At the scalar-relativistic r²SCAN level, the He + Nb system (two neutral atoms in free space) (lowest state found, V(r)/(Z_1Z_2e²/4πε_0r)) (remark: not checked against measurements) shows a screening function (2.2 Å apart) of 0.000105.
According to scalar-relativistic r²SCAN, an isolated pair of neutral V and Kr atoms (lowest electronic state found, the interaction energy over the bare nuclei's repulsion) (remark: not checked against measurements) has a screening function (0.25 Å apart) of 0.184, a screening function (0.3 Å apart) of 0.145, a screening function (0.35 Å apart) of 0.117, a screening function (0.4 Å apart) of 0.0915, a screening function (0.45 Å apart) of 0.0724 and a screening function (0.5 Å apart) of 0.0585.
According to scalar-relativistic r²SCAN, an isolated pair of neutral Li and Tl atoms (lowest electronic state found, the interaction energy over the bare nuclei's repulsion) (remark: not checked against measurements) has a screening function (0.4 Å apart) of 0.0892, a screening function (0.45 Å apart) of 0.0725, a screening function (0.5 Å apart) of 0.0596 and a screening function (0.6 Å apart) of 0.0417.
According to scalar-relativistic r²SCAN, the Ge + Sb system (two neutral atoms in free space) (lowest state found, V(r)/(Z_1Z_2e²/4πε_0r)) (remark: not checked against measurements) has a screening function (1.3 Å apart) of 0.00255, a screening function (1.4 Å apart) of 0.00176, a screening function (1.5 Å apart) of 0.00118, a screening function (1.6 Å apart) of 0.000747, a screening function (1.8 Å apart) of 0.000194 and a screening function (2 Å apart) of -9.29e-05.